Calculated properties

crystal & case & method & remark & result \\
\hline
the intermediate in the aqueous cleavage of the In-O bond of In(OH)F(H2O)-OIn(OH)2(H2O) (a cluster model of In2O3) by H3PO4 & 3 further explicit waters, etchant at 1 mol/L, a path on which the metal first binds the new group; at this point: with the bond whole and a new group other than water on the metal & ωB97M-V/SMD//B3LYP-D4 & - & In-O Wiberg bond order (bond to the leaving group) 0.38; intrinsic atomic orbital charge on the central In 1.61 e; intrinsic atomic orbital charge on the leaving O -0.90 e \\
Si(CH$_3$)$_2$(CHCH$_2$) adsorbed on the Cu (111) facet & - & rev-vdW-DF2 & this method missed its lab check & formation energy (against CH4(g), SiH4(g) and H2(g)) 2.07 eV \\